Cu₂NiSiSe₄ [No. 42] was studied in r²SCAN, where its average Bader volume of Cu equals 14.7 Å³, its average Bader volume of Ni equals 14.6 Å³, its average Bader volume of Si equals 9.5 Å³ and its average Bader volume of Se equals 27.7 Å³.

Ba2ReO5(OH) [Cm] was studied in r²SCAN, where its heat of formation equals -2.37 eV/atom.